Crystal  Case  Method  Remark  Result
thermal atomic layer deposition of TiSi2 on the Si-terminated (111) surface of C54-TiSi2 by sequential exposure to TiBr4, SiCl4 and H2  doses: 10 Pa for 2 s then 100 Pa for 10 s then 100 Pa for 10 s, with 5 s purges  a mean-field microkinetic model on rev-vdW-DF2 (worse than guessing on published processes)  this model missed its lab check; saturation is unsure, as dense layers rebuild the surface; no growth of TiSi2; that may be false, as this functional puts deposition too far uphill  net growth per cycle (GPC) of Si at 100 °C 0.00 atoms/nm²; net growth per cycle (GPC) of Ti at 100 °C 0.00 atoms/nm²; net growth per cycle (GPC) of Si at 300 °C 0.00 atoms/nm²; net growth per cycle (GPC) of Ti at 300 °C 0.00 atoms/nm²; net growth per cycle (GPC) of Si at 400 °C -0.20 atoms/nm²; net growth per cycle (GPC) of Ti at 400 °C -0.097 atoms/nm²
thermal ALD of WSi2 on Si-terminated tetragonal WSi2(112) using WF6 and then Si3H8  doses: 10 Pa for 2 s then 100 Pa for 10 s, with 5 s purges  a mean-field microkinetic model on optB88-vdW//rev-vdW-DF2 (worse than guessing on published processes)  this model missed its lab check; some by-products' volatility is assumed; saturation is unsure, as dense layers rebuild the surface; no growth of WSi2; that may be false, as this functional puts deposition too far uphill  net growth per cycle (GPC) of Si at 100 °C 0.00 atoms/nm²; net growth per cycle (GPC) of W at 100 °C 0.00 atoms/nm²; net growth per cycle (GPC) of Si at 200 °C 0.00 atoms/nm²; net growth per cycle (GPC) of W at 200 °C 0.041 atoms/nm²